Computed values

We ran harmonic transition-state theory on rev-vdW-DF2 on the CCHCHCHC* + O* → CCHCHCC* + OH* step on the (10-15) surface of Ru (remark: this method missed its lab check on barriers) and found that its log10 of the forward rate constant in site⁻¹ s⁻¹ at 200 °C and unit coverages is -4.9, its log10 of the forward rate constant in site⁻¹ s⁻¹ at 300 °C and unit coverages is -1.7, its log10 of the forward rate constant in site⁻¹ s⁻¹ at 400 °C and unit coverages is 0.6 and its log10 of the reverse rate coefficient in s⁻¹ per surface site at 300 °C, for unit coverages of the reacting species is 2.5.
We ran ωB97M-V/SMD//B3LYP-D4 with no outer waters on the [Ge(HO2)2(OH)4]²⁻ anion in water (octahedral, singlet, ligand bound by 2 O, protonated at O ×2; ligand, in any protonation state: peroxide) and found that its HOMO energy is -8.790 eV, its lowest unoccupied molecular orbital (LUMO) energy (state may be diffuse) is 0.927 eV, its solvation free energy (continuum model) is -879.5 kJ/mol and its μ (center-of-mass origin) is 0.96 D.
When the (0001) facet of rhombohedral Al2O3 (aluminum oxide) [R-3c] (corundum structure, 17.3 Å thick slab, Al-terminated on both sides, relaxed (1×1) surface cell, cleaved between atomic planes 0.48 Å apart, O atom 2.29 Å below the topmost atom) is calculated with DFT-r2SCAN, the atomic displacement along the outward surface normal from the bulk-truncated position is 0.02 angstrom, the lateral displacement relative to the bulk-terminated position is 0.02 angstrom, the Bader charge is -1.68 e and the shortest O-Al interatomic distance is 1.861 angstrom.
When the reaction Si-CH3 + HF → Si-F + CH4 of one molecule with one Si-CH3 bond in non-crystalline SiCN hydrogenated to 39 at.% H (cell formula Si36N22C28H54) (at one 1.85 Å Si–C linkage selected for a low-energy final state, target Si bonded to 2 N and 2 C, leaving C to 3 H and 1 Si, with Si–C–X angles of 108°, 110° and 114°) is calculated with rev-vdW-DF2 on r²SCAN+rVV10 geometries (remark: not checked against measurements; the glass is a bond-switching model), the relative energy ΔE of the reactant complex (free gas + empty glass = 0) is -0.03 eV.